Calculated properties

1. amorphous InGaZnO4 (cooled at 270 K/ps), O atom (bonded to 3 In at 2.06 to 2.13 Å), defect-free, quenched sample 2: r2SCAN with semicore states (remark: such values missed their lab check; a learned potential made the glass) ¹⁷O quadrupole coupling constant (C_Q) 3.54 MHz